{"formula": "pristine Cu(111)", "case": "ordered monolayer of the alkyne C8H6 (R-C≡CH → RCC* + ½ H2, R = phenyl)", "xc": "r²SCAN+rVV10 on rev-vdW-DF2 geometries", "remark": "not checked against measurements; a small difference, which magnifies errors", "incremental reaction energy per added molecule (3.64 → 4.55 nm⁻², negative if exothermic) [eV]": -1.4, "incremental reaction energy per added molecule (4.55 → 5.21 nm⁻², negative if exothermic) [eV]": -0.7}
{"formula": "clean (0001) facet of α-phase Al2O3", "case": "ordered monolayer of the carboxylic acid C13H23F3O2 (R-COOH → RCOO* + H*, R = 12,12,12-trifluorododecyl, H* on a surface anion)", "xc": "rev-vdW-DF2", "remark": "not checked against measurements; a small difference, which magnifies errors", "incremental reaction energy per added molecule (2.56 → 3.41 nm⁻², negative if exothermic) [eV]": -3.9}
{"formula": "a-HfO2 (6.7 OH/nm²)", "case": "inhibitor layer of hexanethiol (bound by HexSH + OH* → C6H13S* + H2O), 1.19 nm² supercell", "xc": "r²SCAN+rVV10", "remark": "this method missed its lab check on layers' densities and losses; one patch of a glass that a learned potential made; the full layer is unfavourable at 200 °C and 100 Pa", "mean reaction energy of the molecules added between 3.3 and 4.2 per nm² [eV]": 0.08, "mean reaction energy of the molecules added between 4.2 and 5 per nm² [eV]": 0.67}